First-principles data

At the DFT-PBEsol level, V2WMo2 (R-3m, no. 166) shows a mean atomic volume of 14.4 A^3/atom.

At the r²SCAN+D3(BJ) level, Li2H6S3O (Cm, no. 8) shows a mean atomic volume of 13.2 A^3/atom.

According to DFT-PBEsol, Rb2AgBiCl6 (I4/m, no. 87) has a mean atomic volume of 29.1 A^3/atom.

According to DFT-PBEsol, Ta5Rh4Pt (P4/mmm, no. 123) has a mean atomic volume of 15.5 A^3/atom.

At the EAM (force field) level, Ti2AgAl3 (Cmmm) (remark: doubtful: it relaxed to a cell whose proportions differ from the given one's by over 8%) shows a mean atomic volume of 17.4 A^3/atom.

At the DFT-PBEsol level, VPd (P4/nmm, no. 129) shows a mean atomic volume of 13.8 A^3/atom.

At the DFT (r2SCAN) level, Au3Sb2 (Pbam, no. 55) shows a mean atomic volume of 25.0 A^3/atom.

At the DFT (r2SCAN) level, Zr6CoIn2 (P-62m, no. 189) shows a mean atomic volume of 21.5 A^3/atom.